Simulation summary

With r²SCAN+rVV10, we obtain for the etch step (*Ge)2(*GeH)Ge(OCH3) + H2O(g) → (*Ge)2Ge(OCH3)(OH) + *GeH2 (H2O breaking the Ge-Ge dimer bond) on Ge(100)-(2×1), with one H on each dimer atom (1.28 nm² cell) a Ge-O distance at the transition state (a bond that the reaction forms) of 2.19 Å, a Ge-H distance at the transition state (a bond that the reaction forms) of 2.34 Å, a scissile O–H bond length in the transition structure of 0.99 Å and a scissile Ge–Ge bond length in the transition-state geometry of 3.27 Å.